When C22H20F12HgN4P2 (space group P-1) is calculated with r2SCAN+rVV10, the electron effective mass mn* (density of states) is 8.3 mₑ, the effective density of states at the conduction band edge at 300 K is 6e+20 per cm³, the energy of the next conduction band above the lowest one is 0.19 eV, the hole eff. mass is 1.8 mₑ, the valence-band density-of-states effective mass is 5.9 mₑ and the 300 K effective density of valence-band states NV is 3.6e+20 per cm³.
When Cs2TeO4 (space group No. 62) is calculated with DFT (r2SCAN), the electron effective mass mn* (density of states) is 0.61 mₑ, the effective density of states at the conduction band edge at 300 K is 1.2e+19 per cm³, the energy of the next conduction band above the lowest one is 0.50 eV, the hole eff. mass is 16 mₑ, the valence-band density-of-states effective mass is 11 mₑ and the 300 K effective density of valence-band states NV is 9.6e+20 per cm³.